Within GGA-PBEsol, CoNiPt2 (space group Pmmm) (Pmmm order with 17% unlike pairs) is found to have a DOS within ~0.4 eV of E_F of 1.319 states/eV per atom, an electron spin polarization in an energy window around E_F of -41.50 % and a max. atomic spin moment m_s of 1.858 μB. Within GGA-PBEsol, Cu₅Ni₄Ru₃ (space group P3m1) is found to have a DOS within ~0.4 eV of E_F of 1.216 states/eV per atom, an electron spin polarization in an energy window around E_F of -2.04 % and a max. atomic spin moment m_s of 1.046 μB.